Calculated properties

wurtzite ZnS alloyed with Ca at 8.33% of the cation sites (no applied stress, one SQS realization with cell contents Zn44Ca4S48) was studied in DFT (LDA) (remark: not checked against measurements), where its static dielectric constant perpendicular to c at fixed strain equals 8.57, its static dielectric tensor component ε33 at fixed strain equals 9.52, its ordinary component of the high-frequency dielectric tensor, E ⊥ c equals 5.96 and its optical dielectric constant along the c-axis equals 6.08.
wurtzite ZnO alloyed with Cd at 8.33% of the cation sites ((0001) film, +2% biaxial strain, one Zn44Cd4O48 SQS) was studied in DFT-PBEsol (remark: not checked against measurements; the gap is narrow, which makes responses unsure), where its static dielectric constant perpendicular to c at fixed strain equals 11.01 and its static dielectric tensor component ε33 at fixed strain equals 11.89.